| Crystal | Symmetry | Case | Theory | Ionization energy [eV] |
|---|---|---|---|---|
| monoclinic Na₃BiO₄ (010) surface | No. 13 | 13.4 Å film | r2SCAN meta-GGA | 5.0 |